Computed values

fluorite neptunium dioxide by r2SCAN → net magnetic moment μ 1.0 μ_B/atom
BiTe (P-3m1) by optB86b-vdW → net magnetic moment μ 0.0 μ_B/atom
K2MnS2 (Ibam) by r2SCAN → net magnetic moment μ 0.0 μ_B/atom
sodium copper selenide NaCuSe2 (Cccm) by r2SCAN → net magnetic moment μ 0.0 μ_B/atom